Calculated properties

Compound	Case	Method	Remark	Bader charge on the attacked Zr atom [e]	Bader charge on the leaving O atom [e]
amorphous Zr2Al2O7	reaction Zr-O + H2 → Zr-H + H-O of one molecule with one Zr-O bond, at one 2.23 Å bond picked for a low transition state, with the attacked Zr bonded to 7 O, and the leaving O to 3 Zr at angles of 87° and 146° to the bond, before the molecule comes	r2SCAN+rVV10	a learned potential made the glass	2.64	-1.28